{"formula": "W", "sg": "Im-3m", "case": "randomly placed S atoms on W sites, 12.0 per 100 lattice sites", "xc": "DFT-PBEsol", "remark": "not fully relaxed", "typical spacing from one sulfur atom to the closest other sulfur atom [angstrom]": 3.06, "typical nearest-neighbor distance from S to W [angstrom]": 2.39, "typical spacing from one tungsten atom to the closest other tungsten atom [angstrom]": 2.67}